formula & symmetry & functional & remark & ΔHf [eV per atom] \\
\hline
BaCa3Pd & Pm-3m & PBEsol & - & -0.28 \\
rhombohedral RbScIn2I6 & R3, #146 & PBEsol & - & -1.12 \\
FrLuTe2 & P63/mmc & r²SCAN+D3(BJ) & - & -1.54 \\
monoclinic Au2ZnSnSe3S & Cm, #8 & MS2 & doubtful: it includes the strain energy of another functional's geometry & -0.16 \\
D019 Ti3In & P6_3/mmc, #194 & HSE06 & doubtful: it includes the strain energy of another functional's geometry & -0.15 \\
Au2SbTe & Amm2 & PBEsol & - & -0.02 \\
cubic MgZrPdCu & F-43m, #216 & PBEsol & - & -0.42 \\
tetragonal TiPtNiZn & I-4m2, #119 & r2SCAN & - & -0.68 \\